First-principles data

Crystal, Symmetry, System, expt., Theory, Remark, Result
D03 Fe₃Al, -, -, "ordered moment = 1.46 μB (D03, for Fe, 298 K, A site, neutron diffraction)", PBE, -, N(E) within ~0.4 eV of E_F 0.962 states/eV per atom; DOS spin polarization near E_F -36.03 %; largest atomic spin magnetic moment 2.362 Bohr magnetons
FeNiAs₄, R3̄m, "Ru-on-Fe substitution, 1 in 4", -, PBEsol, -, N(E) within ~0.4 eV of E_F 0.556 states/eV per atom
WC-type NbN, P-6m2, "C substituting for N, 1 in 18", -, r2SCAN, doubtful, N(E) within ~0.4 eV of E_F 0.165 states/eV per atom
Co, Fm3̄m, "Ni on a lattice site, 6.25% Ni", -, PBEsol, -, N(E) within ~0.4 eV of E_F 1.156 states/eV per atom; DOS spin polarization near E_F -60.35 %; total spin magnetic moment of the cell 24.66 Bohr magnetons; largest atomic spin magnetic moment 1.614 Bohr magnetons
TaPt2S4Se2, P-3m1, "P substituting for Se, 1 in 8", -, PBE+D3(BJ), -, N(E) within ~0.4 eV of E_F 0.332 states/eV per atom
TiMoS₄, P6̄m2, "Bi-on-S substitution (next to 3 Ti), 1 in 16", -, LDA, -, N(E) within ~0.4 eV of E_F 0.299 states/eV per atom
6H-LiBa₃Ru₂O₉, -, -, -, r2SCAN, not the ground state, N(E) within ~0.4 eV of E_F 0.255 states/eV per atom; DOS spin polarization near E_F 98.31 %; largest atomic spin magnetic moment 1.215 Bohr magnetons
W₂AlN, P6₃/mmc, "O-on-N substitution, 1 in 8", -, r2SCAN, -, N(E) within ~0.4 eV of E_F 0.508 states/eV per atom
Ni₈GeSi₇, Pm, -, -, PBEsol, -, N(E) within ~0.4 eV of E_F 0.290 states/eV per atom
ZnSiSb₂, P3m1, "Ga-on-Si substitution, 25% Ga", -, LDA, -, N(E) within ~0.4 eV of E_F 0.217 states/eV per atom
AgSe, F4̄3m, "neutral Se on the Ag site, 32-atom cell", -, r2SCAN, -, N(E) within ~0.4 eV of E_F 0.732 states/eV per atom
PbGe₃, P6₃mc, "Ga-on-Pb substitution, 1 in 8", -, PBEsol, doubtful, N(E) within ~0.4 eV of E_F 0.161 states/eV per atom
InGa₆As₂Sb₅, R3m, "Se-on-Sb substitution (site 2 of 5), 5% Se", -, PBEsol, -, N(E) within ~0.4 eV of E_F 0.088 states/eV per atom
Mg, Cmcm, -, -, PBEsol, -, N(E) within ~0.4 eV of E_F 0.409 states/eV per atom; directionally averaged bare plasma frequency 7.688 eV; direction-averaged ρλ 9.624 10⁻¹⁶ Ω m²
CSi3, R-3m, -, -, rSCAN, doubtful, N(E) within ~0.4 eV of E_F 0.151 states/eV per atom
NaCl-type ScAs, -, -, -, PBE, -, N(E) within ~0.4 eV of E_F 0.144 states/eV per atom
Si₂GeSn, Pmma, "As-on-Sn substitution, 12.5% As", -, r2SCAN+rVV10, doubtful, N(E) within ~0.4 eV of E_F 0.126 states/eV per atom
TaNb₂C₃, P2/m, "neutral missing C atom (site 3 of 4), 24-atom cell", -, r2SCAN, -, N(E) within ~0.4 eV of E_F 0.342 states/eV per atom
Pt₁₂Pd₂Au, C2/m, -, -, PBEsol, doubtful, N(E) within ~0.4 eV of E_F 1.474 states/eV per atom
Heusler Ni2MnSn, Fm-3m, -, -, PBEsol, -, N(E) within ~0.4 eV of E_F 0.646 states/eV per atom; DOS spin polarization near E_F -26.59 %; largest atomic spin magnetic moment 3.437 Bohr magnetons
GeCSi₁₀, Cm, -, -, PBEsol, -, N(E) within ~0.4 eV of E_F 0.091 states/eV per atom
HfRu2IrO8, Pmmm, -, -, PBE, -, N(E) within ~0.4 eV of E_F 0.567 states/eV per atom
VWN2, Imm2, -, -, PBEsol, -, N(E) within ~0.4 eV of E_F 0.476 states/eV per atom
Sn₃SiGe₄, P4̄3m, "Al-on-Si substitution, 1 in 4", -, PBE+D3(BJ), doubtful, N(E) within ~0.4 eV of E_F 0.123 states/eV per atom